compound, symmetry, functional, formation energy per atom [eV per atom]
Ir₂Bi₅O₁₂, C2/m, DFT (r2SCAN), -1.15
Co₂Al₂Sn, P3̄m1, DFT-PBEsol, -0.33